1. Mo in Im-3m, #229, under uniaxial tension along [221], all other stress components relaxed: PBEsol (remark: the same calculation in r2SCAN missed its lab check; in r2SCAN an instability sets in before the peak) theoretical tensile strength, taken at the first true-stress peak 34.1 GPa
2. one Rh atom on free-standing monolayer 1T-PtS2 with one S vacancy in the upper face, where it lands from below: r²SCAN+rVV10 (remark: this method missed its lab check) z coordinate relative to the sheet's mid-plane -2.40 Å
3. atomic C on O-precovered Ir(111) (3.9 O/nm²), slab cell with a surface area of 1.03 nm²: rev-vdW-DF2 nearest-neighbour C_ads–Ir_surf distance 1.92 Å
4. a-HfO2 with OH coverage of 6.7 nm⁻², B atom (bonded to 3 F, and to O of the surface) of intact adsorbed BF3, adsorbate coverage of 0.84 per nm²: r²SCAN ΔSCF on r²SCAN+rVV10 geometries (remark: its lab check passed, but had no case like this; one small patch, and a learned potential made the glass; a bond of the surface opens) binding energy E_b of the boron 1s level with respect to the vacuum level of the surface without adsorbates (calibrated to one measured line) 198.63 eV
5. 180° polarization domain wall on the (010) plane of orthorhombic Hf0.5Zr0.5O2 (space group No. 29, Pca2_1), with the tetragonal pattern kept and the polar layers shifted by half a cell, cations ordered in planes that alternate along c, at -2% biaxial strain across the polar axis: r²SCAN (remark: not checked against measurements) domain wall formation energy per unit area 366.4 mJ/m², E_b for whole-wall migration by one step, oxygen staying within its cation tetrahedron 85.9 mJ/m², polarisation change across the wall, with oxygen remaining in its cation tetrahedron 117.6 μC cm⁻²
6. amorphous phase of In-Ga-Zn-O with 4:2:3 cation stoichiometry, In atom (bonded to 6 O; 3.67 Å from the defect) at an O vacancy (charge +2; the missing O was bonded to 4 In; nearest metals In at 2.3 Å, In at 2.3 Å, In at 2.6 Å, In at 2.6 Å and In at 3.3 Å): r²SCAN (remark: such values missed their lab check, which had only other elements; a learned potential made the glass) C_Q (e²qQ/h) of ¹¹⁵In -283 MHz, EFG asymmetry parameter η 0.85
7. wurtzite GaN with 8.33% Mg and 8.33% Zr on the cation sublattice, (0001) thin film under -2% biaxial strain, one quasirandom Ga40Mg4Zr4N48 supercell: r²SCAN+rVV10 (remark: not checked against measurements) unit-cell edge length a 3.168 Å, unit-cell parameter c 5.261 Å
8. reaction cyclo[CCCHCHCHCH]* → CHCHCHCHCC* on Mo/N-terminated β-Mo2N(001): r²SCAN+rVV10//rev-vdW-DF2 (remark: the same calculation in rev-vdW-DF2 missed its lab check) activation barrier relative to the adsorbed reactant 1.43 eV
9. single W atom on S-deficient freestanding monolayer 1T-PtS2, one S atom removed from the top surface: rev-vdW-DF2 on r²SCAN+rVV10 geometries (remark: not checked against measurements; a trap on the path costs more to leave; from below, a trap on the path costs more to leave; assumes that the spin changes freely) permeation barrier through the sheet from the upper side, relative to the adsorption site where the atom lands 2.63 eV, through-sheet diffusion barrier from below, starting at the landing site 0.56 eV
10. the gas-phase protolysis MoCl5 + N2H4 → Mo(NH2NH)Cl4 + HCl: ωB97X-D3(BJ) length of the reacting Mo–Cl bond in the first reactant 2.28 Å, MBO(Mo–Cl) for the reacting bond in the first reactant 1.13, Hirshfeld charge of Mo in the first reactant 0.65 e, reacting H-N bond distance in reactant 2 1.02 Å, H–N Mayer bond order in the second reactant (reacting bond) 0.99
11. amorphous phase of In-Ga-Zn-O with 3:1:1 cation stoichiometry, In atom (bonded to 5 O; 3.99 Å from the defect) at interstitial H (charge -1; as a hydroxyl; nearest metals Zn at 2.5 Å, Ga at 2.5 Å, Zn at 2.5 Å, In at 2.6 Å and In at 2.8 Å): r²SCAN (remark: not checked against measurements; a learned potential made the glass; it may ionize in a larger cell; metals trap two of the electrons, and in HSE06 such forms are almost never as stable as charge +1; includes a lasting rearrangement of the glass; without the cell's charged background, about 0.2 eV higher per unit of positive charge; with the core hole its sign may differ) initial-state contribution to the In 1s binding energy shift from the average over In atoms in the defect-free film 0.18 eV, initial-state In 1s core-level shift (CLS) from the same atom's binding energy in the pristine structure 0.10 eV
12. fluorinated m-ZrO2(-111) with 18.0 F/nm², reaction Zr* + 4 F* + 2 CH4(g) → Zr vacancy + ZrF2(CH3)2(g) + 2 HF(g) at a top Zr atom (originally bonded to already come out onto the surface, 6.4 Å from its site, and has 6 F), rebuilt surface, 1.33 nm² simulation cell: RPBE//r²SCAN+rVV10 (remark: r2SCAN+rVV10 missed its lab check on which materials etch; the surface has many rebuilt forms, and lower ones may exist; the surface is metastable, as it has a lower form) overall reaction energy per removed atom 5.65 eV
13. an isolated pair of neutral La and Tl atoms, lowest electronic state found, head-on collision, by centre-of-mass energy: scalar-relativistic CCSD(T) (remark: not checked against measurements; lacks spin-orbit coupling, which matters here) minimum internuclear distance at a collision energy of 1 eV 2.390 Å, minimum internuclear distance at a collision energy of 3 eV 2.212 Å, minimum internuclear distance at a collision energy of 10 eV 1.940 Å, minimum internuclear distance at a collision energy of 30 eV 1.647 Å, minimum internuclear distance at a collision energy of 100 eV 1.318 Å
14. hydroxylated bixbyite-type In2O3(111) (3.4 bridging OH nm⁻²), band of the antisymmetric deformation of CH3 bonded to Si (6 modes per cell) at the reacting site after the step O-H* + SiMe3(NMe2) → O-SiMe3* + HNMe2, 1.8 nm² per periodic cell: r²SCAN+rVV10 (remark: not checked against measurements; noisy force constants; the product may have lower forms) infrared intensity I_⊥ (per cell, field perpendicular to the surface plane) 7.2 km/mol
15. Mn at the coincidence interface of Ir(111) with β-Si3N4(0001), one solute atom per 1.60 nm², matched at 25:3 surface cells, rotated by 30°, Si3N4 strained by 3.2% and 3.2%: RPBE (remark: the same calculation in r2SCAN missed its lab check; an idealized interface, with no sites tried inside the Si3N4) Rice-Wang change in work of separation per solute atom, solute on the Ir fracture surface (negative if embrittling) 0.13 eV
16. clean GaN(10-10) with its in-plane lattice constants changed by −3.0%, neutral Mg atom on Ga's site, in-plane supercell area 1.24 nm²: HSE06-D3(BJ)//r²SCAN+rVV10 (remark: r2SCAN+rVV10 missed its lab check; its electronic state is in doubt) energy change on moving the atom from the sixth layer to the top layer -1.67 eV, energy change on moving the atom from the sixth layer to the second layer -0.21 eV, 6th-to-3rd-layer segregation energy, negative when segregation is favoured -0.36 eV, energy of the atom in the fourth layer relative to the sixth layer -0.12 eV
17. amorphous In-Ga-Zn oxide (In:Ga:Zn = 1:1:4), O atom (bonded to 2 In and 1 Ga; 3.54 Å from the defect) at interstitial H (charge -1; as a hydroxyl; nearest metals In at 2.4 Å, Zn at 2.5 Å, In at 2.6 Å, Zn at 2.6 Å and Ga at 3.5 Å): r²SCAN (remark: not checked against measurements; a learned potential made the glass; it may ionize in a larger cell; metals trap two of the electrons, and in HSE06 such forms are almost never as stable as charge +1; without the cell's charged background, about 0.2 eV higher per unit of positive charge; with the core hole its sign may differ) initial-state contribution to the O 1s binding energy shift from the average over O atoms in the defect-free film -0.34 eV, initial-state O 1s core-level shift (CLS) from the same atom's binding energy in the pristine structure -0.07 eV
18. bimolecular gas-phase abstraction step CH3 + GaF3 → CH3F + GaF2: transition-state theory with Eckart tunneling on ωB97M-V//ωB97X-D3(BJ) decadic logarithm of the fraction of reactive collisions in the infinite-pressure limit at 100 °C -18.6, decadic logarithm of the fraction of reactive collisions in the infinite-pressure limit at 200 °C -15.3, decadic logarithm of the fraction of reactive collisions in the infinite-pressure limit at 300 °C -13.2, decadic logarithm of the fraction of reactive collisions in the infinite-pressure limit at 400 °C -11.6
19. CFC(O)O adsorbed on Cu(111): r²SCAN+rVV10//rev-vdW-DF2 (remark: the same calculation in rev-vdW-DF2 missed its lab check) formation energy referenced to gas-phase H2O, CH4, HF and H2 5.40 eV
20. Ti(CH3)2Cp2 adsorbed on Al-terminated Al3Ti(110): detailed balance with unit sticking on rev-vdW-DF2 (remark: this method missed its lab check on binding energies; some starts fell apart, so it may be short-lived) log10 of the desorption rate constant in s⁻¹ at 200 °C 11.1, log10 of the desorption rate constant in s⁻¹ at 300 °C 12.1, log10 of the desorption rate constant in s⁻¹ at 400 °C 12.8
21. Si(100)-(2×1):H with one H on each dimer atom, etch step F2(g) → 2 F (together on a further Si), with the surface's Si-Si and Si-H parted (the first reaction of F2 near the Si-Si dimer bond of (*Si)2(*SiH)SiF), 1.18 nm² slab cell: RPBE//r²SCAN+rVV10 (remark: not checked against measurements) adsorption energy E_ads prior to reaction, with negative values for exothermic adsorption 0.06 eV
22. β-Si3N4, silicon–nitrogen divacancy, on N bonded to 3 Si at 1.73 Å on average, magnetization 2 μB per cell at charge +1 and 1 μB per cell at charge 0: r²SCAN + one-dimensional multiphonon theory with HSE06 coupling (remark: such values missed their lab check badly, and real capture can be far faster) direct multiphonon hole capture cross-section at 300 K, charge state 0 1e-14 cm²
23. CH3NH2 adsorbed on N-terminated ε-TaN(10-11): rev-vdW-DF2 (remark: this method missed its lab check on binding energies) Gibbs adsorption energy within the harmonic approximation at 200 °C and 10 Pa -0.63 eV, Gibbs adsorption energy within the harmonic approximation at 300 °C and 10 Pa -0.39 eV, Gibbs adsorption energy within the harmonic approximation at 400 °C and 10 Pa -0.15 eV
24. gas-phase dissociative ionization e⁻ + PH2Me → PHMe⁺ + H + 2 e⁻: PBE0-D3(BJ)//ωB97X-D3(BJ) (remark: not checked against measurements) thermochemical onset at 0 K 12.08 eV